TaNbN2 (tantalum niobium nitride) in No. 156
functional: DFT (PBEsol)
mean density of states in a window of roughly ±0.2 eV centred on E_F: 0.249 states/eV per atom
mean magnitude of the group velocity on the Fermi surface: 3.380 10⁵ m/s

Fe-Rh-Pd compound Fe2RhPd in No. 123
functional: DFT-LDA
remark: not the ground state
mean density of states in a window of roughly ±0.2 eV centred on E_F: 1.111 states/eV per atom
mean magnitude of the group velocity on the Fermi surface: 3.050 10⁵ m/s
degree of spin polarisation around E_F: -22.17 %
largest local magnetic moment (spin contribution): 2.864 μB

BaNi2GeSi in No. 107
functional: WC
mean density of states in a window of roughly ±0.2 eV centred on E_F: 0.587 states/eV per atom

C54 TiSi2 in Fddd, +3% biaxial strain in the (010) plane
functional: r2SCAN meta-GGA
mean density of states in a window of roughly ±0.2 eV centred on E_F: 0.366 states/eV per atom
strain energy per atom: 33.64 meV per atom
direction-averaged in-plane stress σ_ip (positive for tension): 11.89 GPa

HfNbN2 (hafnium niobium nitride) in No. 187
functional: DFT-LDA
mean density of states in a window of roughly ±0.2 eV centred on E_F: 0.397 states/eV per atom
mean magnitude of the group velocity on the Fermi surface: 3.708 10⁵ m/s

ZrSe2 in P-3m1, at 2 GPa
functional: GFN1-xTB (tight binding)
remark: doubtful: it relaxed to a cell whose proportions differ from the given one's by over 8%
mean density of states in a window of roughly ±0.2 eV centred on E_F: 0.203 states/eV per atom
mean magnitude of the group velocity on the Fermi surface: 1.164 10⁵ m/s

Co-Ir compound CoIr2 in No. 164, +3% equibiaxial strain in (0001)
functional: DFT-LDA
mean density of states in a window of roughly ±0.2 eV centred on E_F: 1.196 states/eV per atom
mean magnitude of the group velocity on the Fermi surface: 4.331 10⁵ m/s
degree of spin polarisation around E_F: -17.16 %
largest local magnetic moment (spin contribution): 1.372 μB

Au-Ag-In-Ga compound AuAg3In3Ga in No. 38
functional: DFT (PBE)
mean density of states in a window of roughly ±0.2 eV centred on E_F: 0.324 states/eV per atom